[r2SCAN+rVV10 with HSE06 band edges] F-43m TaRuSb(100)/F-43m InP(100) stack, fit 2: valence band lineup (TaRuSb measured from InP) = 0.352 eV, conduction band lineup (TaRuSb measured from InP) = 0.217 eV